First-principles data

CCSD(T)//ωB97X-D3(BJ) run on gaseous TiCl2(NMe2), name: dichloro(dimethylamido)titanium (remark: not checked against measurements) finished: adiabatic ionization energy = 7.48 eV, vertical electron affinity = 0.69 eV, adiabatic electron affinity = 1.05 eV, anion vertical detachment energy = 1.45 eV
PBEsol ΔSCF on r²SCAN+rVV10 geometries run on clean NiSi(010) surface (indexed in Pnma with b as the shortest axis), surface Ni atom (bonded to 5 Si, and to Cl of the adsorbate; level with the adsorbate-free surface's top heavy atom) beside reacted MoCl5 (split into Cl4Mo (on Ni and Si) and Cl (on Si)), coverage 0.89 per nm² (remark: its lab check passed, but had no case like this; the thin slab distorts; the surface is metastable, as it has a lower form; its calibration, in a metal, may not carry over; other products may be lower) finished: core-level Ni 2p3/2 binding energy (from the Fermi level, calibrated to one measured line) = 852.53 eV
r²SCAN+rVV10//rev-vdW-DF2 run on adsorbed CH4 on Co/Si-terminated CoSi2(110) (remark: the same calculation in rev-vdW-DF2 missed its lab check) finished: adsorption energy (negative if bound) = -0.18 eV
ωB97M-V//ωB97X-D3(BJ) run on CF3 + I⁺ dissociation channel of isolated CF3I⁺ (remark: not checked against measurements) finished: dissociation energy at 0 K = 2.45 eV
r²SCAN + SOC run on RhBi2 (P-1), r2SCAN structure, axes a < b < c (remark: without dispersion, so weakly bound layers or chains may lie too far apart) finished: mean Fermi velocity = 3.65 ×10⁵ m/s
scalar-relativistic MP2 run on an isolated pair of neutral Ca and Lu atoms, lowest electronic state found, head-on collision, by centre-of-mass energy (remark: not checked against measurements) finished: distance of closest approach (at 1 eV) = 2.704 Å, distance of closest approach (at 10 eV) = 1.706 Å, distance of closest approach (at 30 eV) = 1.382 Å, distance of closest approach (at 100 eV) = 1.070 Å, distance of closest approach (at 300 eV) = 0.832 Å, distance of closest approach (at 1000 eV) = 0.601 Å
r²SCAN+rVV10 run on single Al atom on free-standing graphene with an O-doped divacancy (4 rim C atoms replaced by O), where it lands (remark: the spin state depends on the k-mesh) finished: Hirshfeld moment of Al = 0.00 μB, net spin moment = 0 μB
ωB97M-V//ωB97X-D3(BJ) run on the gas-phase ion-pair formation e⁻ + RuH(PF3)2 → RuH(PF3)⁺ + PF3⁻ + e⁻ (remark: not checked against measurements) finished: thermochemical threshold energy at 0 K = 9.61 eV
DD-PBE0 run on peroxide defect formed by hole self-trapping (charge state +2) in amorphous In-Ga-Zn-O (In:Ga:Zn = 3:1:1), on atoms within a few Å of an O site at the top of the valence band, originally bonded to Zn at 1.93 Å, In at 2.15 Å, In at 2.22 Å, In at 2.26 Å (remark: a learned potential made the glass; not checked against measurements, and a related check on crystals missed; a single hole may be bound too weakly; one site in one model; includes a lasting rearrangement of the glass) finished: effective correlation energy U = -1.27 eV
PBE0-D3(BJ)//ωB97X-D3(BJ) run on the reactant complex of the gas-phase silylation MoBr4 + SiH4 → Mo(SiH3)Br3 + HBr, triplet (remark: not checked against measurements) finished: enthalpy at 298 K relative to the separated reactants = -9.7 kJ/mol
PBEsol on HSE06 geometries run on wurtzite AlN (P63mc), C on N's site next to a vacancy of N, charge +1, spin 1/2, about Cs symmetry, nucleus: Al with 3 N at 1.84 to 1.90 Å, 3.42 Å from the atom with the most spin finished: quadrupole coupling eQVzz/h of ²⁷Al = 20.3 MHz, net spin on the atom (in its Voronoi cell) = 0.134 electrons
r²SCAN+rVV10 run on clean (001) face of TiSi2 in the C54 structure, Cl atom (bonded to Si; one of 2 alike) of intact adsorbed SiH2Cl2, coverage 0.64 per nm² (remark: the thin slab distorts; the surface is metastable, as it has a lower form; at best metastable, as a reacted form is lower) finished: bond length Cl-Si = 2.11 Å, height above the adsorbate-free surface's top heavy atom = 3.3 Å
r²SCAN+rVV10 run on scandium-doped wurtzite GaN (50% of cation sites), (0001) film at +3% biaxial strain, one quasi-random Ga24Sc24N48 cell, single domain (remark: this method missed its lab check) finished: piezoelectric constant d33,f of a clamped film (along its normal) = 33.84 pm/V
PBEsol run on hydroxylated monoclinic HfO2(-111) with terminal and bridging OH densities of 2.3 and 2.3 nm⁻² respectively, band of the bend of OH bonded to two Hf (the higher in wavenumber of 2 such; 2 modes per cell) at the reacting site before the step O-H* + SiMe3(NMe2) → O-SiMe3* + HNMe2, 1.3 nm² cell (remark: not checked against measurements) finished: infrared intensity (per cell, field normal to the surface) = 0.7 km/mol
RPBE-D3//r²SCAN+rVV10 run on CF3COOH-adsorbed hydroxylated anatase TiO2 (001) surface, 4.7 terminal OH groups/nm², coverage 0.78 per nm², intact (remark: not checked against measurements; the real surface's reconstruction is left out) finished: adsorption energy (negative if bound) = -0.71 eV
scalar-relativistic CCSD(T) run on an isolated pair of neutral Co atoms, lowest electronic state found, spin-unrestricted (remark: unlike r2SCAN's) finished: net number of unpaired spins (0.5 Å apart) = 4, net number of unpaired spins (1.4 Å apart) = 2
r²SCAN+rVV10 run on parallel bilayer of WSi2N4 on MoSi2N4 with its upper layer shifted 5/12 of the cell's long diagonal from AbBcBbA AbBcBbA stacking, sites lettered from the bottom, anions in capitals, strained to a common lattice, AbBcBbA BcCaCcB is at 1/3 (remark: not checked against measurements) finished: energy relative to AbBcBbA BcCaCcB stacking = 7.00 meV per unit cell, interlayer spacing between the facing atomic planes = 3.044 Å, electrostatic potential step (vacuum above minus below) = 87.1 mV
r2SCAN run on P-4m2 phase of Si3Ge in which arsenic substitutes for 4.17% of the silicon atoms (1.5×10²¹ dopants per cm³), ordered alloy, periodic array of neutral dopants, site beside 2 Si and 2 Ge, at the undoped r2SCAN lattice, site symmetry mm2, no spin-orbit coupling (remark: the same calculation in HSE06 missed its lab check; another form is close in energy, and other methods may prefer it) finished: optical effective mass along c (undoped host with as many electrons in rigid bands) = 0.491 m_e, optical effective mass perpendicular to c (undoped host with as many electrons in rigid bands) = 0.447 m_e
r2SCAN run on Si (Fd-3m), cleavage through a sheet of In on Si sites in the (111) plane, 1.95 In per nm² or 1 per 4 primitive cells of the plane, neutral cell, cut between atomic planes 2.36 Å apart finished: largest atomic magnetic moment (at a rigid opening of 1.4 Å) = 0.09 μB, largest atomic magnetic moment (at a rigid opening of 2.2 Å) = 0.24 μB, largest atomic magnetic moment (rigidly separated, far apart) = 0.25 μB
ωB97M-V/SMD//B3LYP-D4 run on Si-Si scission by F⁻(aq) (Si model cluster: Si(SiH3)F2-SiH3), 3 further explicit waters, etchant at 1 mol/L, associative path (remark: this method missed its lab check; no saddle was found, so a constrained structure stands in for it) finished: Gibbs energy of the second transition state relative to the separated reactants (Si-Si breaks, 25 °C) = 42.7 kJ/mol
r2SCAN run on α-alumina (R-3c), Mg_Al-C_Al pair, charge 0, C1 symmetry, local vibrational mode: the 3rd highest of 3, mostly of atoms other than the defect's C finished: share of the mode's kinetic energy (on an O 1.31 Å from the defect's C) = 0.35, share of the mode's kinetic energy (on an O 1.30 Å from the defect's C) = 0.32, share of the mode's kinetic energy (on an O 1.27 Å from the defect's C) = 0.30
HSE06 run on V_O–S complex near the a-SiO2/a-InGaZnO4 interface, model 2, 2.3 Å into the amorphous InGaZnO4 from interface 1 (remark: one site in one model) finished: net spin moment (charge state 0) = 0.00 μB, length of the S atom's shortest bond, to Zn (charge state 0) = 2.242 Å, intrinsic atomic orbital (IAO) charge of the S atom (charge state 0) = -0.52 e
PBE0-D3(BJ)//ωB97X-D3(BJ) run on reactant complex of the gas-phase oxidative addition IrCp + SiH2Cl2 → IrH(SiHCl2)Cp, triplet (remark: not checked against measurements; strong spin-orbit coupling is left out) finished: enthalpy at 298 K relative to the separated reactants = -120.5 kJ/mol
LAK with a full core hole on r²SCAN geometries run on amorphous In2O3, mean spectrum of 8 random O atoms, defect-free, quenched sample 2, 1 eV broadening, energy scale calibrated to ZnO's measured peak (remark: such values missed their lab check; a learned potential made the glass) finished: onset of the O K-edge absorption (where the cross-section reaches 0.25 Mb) = 531.26 eV, centroid of the O K-edge absorption (over 528 to 548 eV) = 538.24 eV, peak energy of the O K-edge absorption (1st of 2 peaks) = 533.2 eV, peak energy of the O K-edge absorption (2nd of 2 peaks) = 537.5 eV
optB88-vdW on rev-vdW-DF2 geometries run on clean Cu(111) single-crystal surface, ordered monolayer of the phosphonic acid C12H27O3P (R-PO(OH)2 → RPO3* + H2, R = dodecyl), 4.55 molecules per nm², 1 per cell (remark: this kind of calculation missed its lab check; such changes were mostly too negative; noisy by about 0.05 eV) finished: change in work function on coating = -1.13 eV
ωB97M-V//r²SCAN+rVV10 run on a-Si3N4 with 4.3 NH2/nm² and 4.3 NH/nm², reaction N-H* + Ru(EtCp)2 → N-Ru(EtCp)* + EtCpH (Ru(EtCp)2 = bis(ethylcyclopentadienyl)ruthenium) at a full inhibitor layer of butyltrihydroxysilane (bound by Si(nBu)(OH)3 + NH2* → SiC4H11O3* + NH3; 3.4 per nm²), less one molecule per cell,, 1.16 nm² cell (remark: not checked against measurements; an unconfirmed saddle; its edge-sharing tetrahedra may be unusually reactive; one patch of a glass that a learned potential made; the reference layer relaxed to a lower form; the slab has a lower form) finished: transition-state energy (relative to the separated reactants) = 2.49 eV, activation barrier (from the adsorbed state) = 3.91 eV, shift of the transition-state energy by the inhibitor (inhibited less uninhibited surface, each at its best site) = 0.51 eV
r²SCAN + SOC + Boltzmann transport with a constant mean free path run on cubic La4Rh3 (I-43d), r2SCAN structure (remark: not checked against measurements) finished: transverse orbital magnetoresistance Δρ/ρ (averaged over three axes, with field times mean free path at 100 T nm) = 2.7 %, transverse orbital magnetoresistance Δρ/ρ (averaged over three axes, with field times mean free path at 1000 T nm) = 63 %, longitudinal orbital magnetoresistance Δρ/ρ (averaged over three axes, with field times mean free path at 100 T nm) = 1.7 %, longitudinal orbital magnetoresistance Δρ/ρ (averaged over three axes, with field times mean free path at 1000 T nm) = 18 %
harmonic transition-state theory on RPBE//rev-vdW-DF2 run on AlCl3(a) → AlCl2(a) + Cl(a) on the Al-terminated (110) face of Al3Ti finished: log10 of the forward rate constant in s⁻¹ (200 °C) = 10.2, log10 of the forward rate constant in s⁻¹ (300 °C) = 10.7, log10 of the forward rate constant in s⁻¹ (400 °C) = 11.0, log10 of the backward rate constant in s⁻¹ (300 °C, per site at unit coverages) = 11.2, log10 of the reaction probability per collision from the gas (300 °C) = 0.0
r2SCAN run on an O vacancy near the interface of amorphous Al2O3 on amorphous InGa3Zn2O8, 0.8 Å into the amorphous InGa3Zn2O8 from interface 2, at a site bonded to 1 Al + 2 Ga (remark: one site in one model; shallow levels aren't counted; a lower structure may be missing) finished: stable charge across the gap of amorphous InGa3Zn2O8 = 2 e
optB86b-vdW on r²SCAN geometries run on hexagonal tantalum disilicide (TaSi2) (P6222), solute Na atoms, rich limits set by the pure elements or spontaneous vacancies, ignoring other compounds (remark: not checked against measurements) finished: equilibrium activation energy of diffusion as an interstitial, from its most stable site (Ta-rich) = 4.95 eV, equilibrium activation energy of diffusion as an interstitial, from its most stable site (Si-rich) = 5.01 eV
ωB97X-D3(BJ) run on gaseous Ta(NtBu)(OH)2, name: (tert-butylimido)dihydroxotantalum finished: Ta-N distance = 1.767 Å, Ta-O distance (center to ligand) = 1.920 Å, N-Ta-O angle = 118 degrees, O-Ta-O angle = 124 degrees
PBEsol run on cubic molybdenum (Mo) (Im-3m), step edge parallel to [1-10] between (110) terraces, unreconstructed, one layer high, from the vicinal (5 5 -2) surface with terraces 7.8 Å wide, for the Mo atom with 11 neighbours within 3.25 Å finished: outward displacement from the bulk site (normal to the vicinal surface) = -0.01 Å, mean change in its bond lengths from the bulk = -0.9 %, centre of its occupied d states (relative to the Fermi level) = -2.53 eV